Simulation summary

At the HSE06 on r2SCAN geometries level, an O atom (of a hydroxyl; neighbours In at 2.11 Å (which has 4 O), In at 2.13 Å (5 O); H at 0.964 Å; 0.96 Å from the defect) at an O vacancy holding two H (charge +2; as one H on metal and a hydroxyl; the missing O was bonded to 2 In and 2 Zn; nearest metals In at 2.0 Å, In at 2.2 Å, Zn at 2.2 Å, Zn at 2.3 Å and Ga at 3.4 Å) in low-density amorphous InGaZnO$_{4}$ (5.24 g/cm³) (remark: such values missed their lab check; a learned potential made the glass) shows an oxygen-17 quadrupolar coupling C_Q of -6.88 MHz and a quadrupolar asymmetry parameter η$_{Q}$ of 0.43.